{"formula": "ScAl2Sn", "sg": "I4/mmm, tetragonal", "xc": "r2SCAN meta-GGA", "electrons per atom (filled shells, Sc 3d)": 2.2, "band centre from the Fermi level (filled shells, Sc 3d) [eV]": -1.82, "electrons per atom (filled shells, Al 3p)": 2.2, "band centre from the Fermi level (filled shells, Al 3p) [eV]": -3.40, "electrons per atom (filled shells, Sn 5s)": 1.4, "band centre from the Fermi level (filled shells, Sn 5s) [eV]": -7.33}